First-principles data

HSE06-D3(BJ)//r2SCAN+rVV10 gives the etch step (*Ge)(*GeH)(*Si)Si(OH) + HF(g) → (*Ge)(*Si)SiF(OH) + *GeH2 (HF breaking the Si-Ge dimer bond) on Si0.5Ge0.5(100), with OH on each dimer's Si and H on its Ge, on alternate sides of the row (at the Si that starts bonded to O at 1.66, Si at 2.36, Ge at 2.40 and Ge at 2.46 Å, whose 2.46 Å bond breaks, 1.22 nm² cell) (remark: r2SCAN+rVV10 missed its lab check on barriers; one random arrangement of the alloy) a ΔE‡ relative to the adsorbed reactants of 1.71 eV, a TS energy relative to isolated reactants of 1.11 eV and a ΔE‡_rev of 2.44 eV.

ωB97M-V//r2SCAN+rVV10 predicts that the etch step (*Si)SiH3 + HF(g) → *SiH + SiH3F(g) (HF breaking the last Si-Si back bond) on Si(111) with one H on each top Si atom (surface unit cell of 1.15 nm²) (remark: r2SCAN+rVV10 missed its lab check on barriers) has an intrinsic barrier from the adsorbed state of 1.62 eV, a transition state energy with respect to the separated reactants of 1.50 eV and a reverse barrier from the adsorbed products of 2.61 eV.